First-principles data

Fe6Rh3N (space group R-3m)
functional: r²SCAN
net magnetization: 1.92 T
spin polarization at E_F: -43 %

Hf2CoCu (space group #225)
functional: r²SCAN
net magnetization: 0.081 T
spin polarization at E_F: 14 %

Ni2RhZn (space group #139)
functional: r²SCAN
net magnetization: 0.36 T
spin polarization at E_F: -15 %

Ti2TaPtN (space group #123)
functional: r²SCAN
net magnetization: 0.16 T
spin polarization at E_F: 38 %

RbMnRuCl6 (space group #149)
functional: r2SCAN+U+rVV10
net magnetization: 0.18 T

Fe2MoO4 (space group C2/m)
functional: r2SCAN+U
net magnetization: 0.15 T
lab value: Fe2MoO4 (inverse spinel, Fd-3m): saturation moment per atom 0.0257 μB (0 K)

Hf4CuGe (space group #97)
functional: r²SCAN
net magnetization: 0.062 T
spin polarization at E_F: -5 %

Co3Zn10 (space group #42)
functional: r²SCAN
net magnetization: 0.28 T
spin polarization at E_F: -55 %

CuNpSe2 (space group P21/c)
functional: r²SCAN
net magnetization: 0.52 T

K2VBr2Cl4 (space group #87)
functional: r2SCAN+U+rVV10
net magnetization: 0.049 T

Rb2UCl5F (space group #8)
functional: r2SCAN+U
net magnetization: 0.082 T

Ca(BF4)3 (space group #176)
functional: r²SCAN
net magnetization: 0.058 T
spin polarization at E_F: -100 %

CsCrPuS3 (space group #63)
functional: r2SCAN+rVV10
net magnetization: 0.63 T
spin polarization at E_F: 100 %

ThCo9Si2 (space group #141)
functional: r²SCAN
net magnetization: 0.98 T
spin polarization at E_F: -28 %

La4CuN2 (space group #63)
functional: r²SCAN
net magnetization: 0.068 T
spin polarization at E_F: 18 %

K2NiCl5 (space group I4mm)
functional: r2SCAN+U+rVV10
net magnetization: 0.055 T

TlNp2Br8 (space group #2)
functional: r2SCAN+U
net magnetization: 0.24 T
spin polarization at E_F: 100 %

TlMgNpCl6 (space group #163)
functional: r2SCAN+U
net magnetization: 0.16 T

RbCuIrCl6 (space group #5)
functional: r2SCAN+rVV10
net magnetization: 0.048 T

MgCr3(SO4)6 (space group #1)
functional: r2SCAN+U
net magnetization: 0.21 T

Sc3GaAl3 (space group #44)
functional: r²SCAN
net magnetization: 0.086 T
spin polarization at E_F: 23 %

YMnTe3 (space group #11)
functional: r2SCAN+rVV10
net magnetization: 0.33 T
spin polarization at E_F: 91 %

TiGaSb (space group #129)
functional: r²SCAN
net magnetization: 0.10 T
spin polarization at E_F: -1 %

Nb2VTe2Se4 (space group #156)
functional: r2SCAN+rVV10
net magnetization: 0.038 T
spin polarization at E_F: -44 %

Co2Ni9Ga (space group #123)
functional: r²SCAN
net magnetization: 0.87 T
spin polarization at E_F: -63 %

FrPtTeO6 (space group P312)
functional: r²SCAN
net magnetization: 0.070 T
spin polarization at E_F: -99 %

La4SnBiN (space group #63)
functional: r2SCAN+rVV10
net magnetization: 0.073 T
spin polarization at E_F: 30 %

Fe2Co8Rh (space group #12)
functional: r²SCAN
net magnetization: 1.97 T
spin polarization at E_F: -62 %

Y8RuZn2 (space group #12)
functional: r²SCAN
net magnetization: 0.035 T
spin polarization at E_F: 0.0 %

AgPuO(PO4) (space group #15)
functional: r2SCAN+U
net magnetization: 0.39 T

Fe2(O2)F5 (space group Imma)
functional: r2SCAN+U
net magnetization: 0.10 T

La2AgIn (space group #225)
functional: r²SCAN
net magnetization: 0.032 T
spin polarization at E_F: 44 %